Computed values

Q: What does r²SCAN give for VMnNi4 in C2/m?
A: The electrons per atom (filled shells, V 3d) is 3.9, the band centre from the Fermi level (filled shells, V 3d) is -2.34 eV, the electrons per atom (filled shells, Mn 3d) is 5.7, the band centre from the Fermi level (filled shells, Mn 3d) is -2.74 eV, the electrons per atom (filled shells, Ni 3d) is 8.8 and the band centre from the Fermi level (filled shells, Ni 3d) is -2.07 eV.

Q: What does r2SCAN+rVV10 give for C5H3N3O2 in P21/c?
A: The distance to the next valence band is 0.14 eV.

Task: estimate the r2SCAN+rVV10 result for Ba2Pd4AuBi3 in P-4m2.
Answer: electrons per atom (filled shells, Ba 5p) 6.0, band centre from the Fermi level (filled shells, Ba 5p) -13.55 eV, electrons per atom (filled shells, Pd 4d) 9.4, band centre from the Fermi level (filled shells, Pd 4d) -2.83 eV, electrons per atom (filled shells, Au 5d) 9.8 and band centre from the Fermi level (filled shells, Au 5d) -4.03 eV

Q: What does r²SCAN give for Zr6MoIr5 in Cmmm?
A: The mean interband ε2 from 800 to 2500 nm is 34.

Task: estimate the r2SCAN+rVV10 result for CaSe2 in Pa-3.
Answer: bulk over shear modulus 2.94, longitudinal sound speed 4.01 km/s, transverse sound speed 1.94 km/s, mean sound speed 2.18 km/s, Debye temperature 214 K and minimum lattice thermal conductivity 0.48 W/(m K)

Q: What does HSE06 give for Li2CaUTe4 in P2/m?
A: The computed band gap is 1.5 eV.

Q: What does r2SCAN shifted to the HSE06 gap give for Bi2PaMoO8 in Cmmm?
A: The computed onset above band gap is 0.44 eV, the onset of direct absorption at 10 per μm is 2.42 eV, the direct absorption at 589 nm is 0.19 per μm and the efficiency of an ideal solar cell 0.5 μm thick by direct absorption is 14.0 %.

Q: What does r2SCAN+rVV10 give for Bi2Po2Se in R-3m?
A: The energy of formation is -0.3 eV per atom.

Task: estimate the r²SCAN result for Sr2MgAg3In4 in P-4m2.
Answer: wavelength (dip in reflectance) 410 nm and reflectance (dip in reflectance) 43 %

Q: What does r2SCAN+rVV10 give for RbTl2GeS3 in C2/m?
A: The distance to the next valence band is 0.05 eV.

Q: What does r2SCAN+rVV10 give for Rb2K3AgBr6 in C2/m?
A: The mean electron mass is 0.42 electron masses.

Task: estimate the r²SCAN result for LiGe2N3 in Cmc21.
Answer: elastic constant (C44) 102 GPa, elastic constant (C55) 80.4 GPa and elastic constant (C66) 82.2 GPa